{"formula": "HfO₂ (monoclinic, (001) orientation) on SiO₂ (amorphous)", "case": "Hf atom (bonded to 6 O at 1.91 to 2.19 Å; 1.7 Å into the monoclinic HfO2 from the interface) in a stack", "xc": "r2SCAN ΔSCF on HSE06 geometries", "remark": "atoms' shifts narrowly missed their lab check; one small model of the interface; the frozen core made Hf's shifts 21% too large in test molecules", "Hf 4f core-level shift relative to the mean binding energy inside the monoclinic HfO₂ [eV]": -0.33}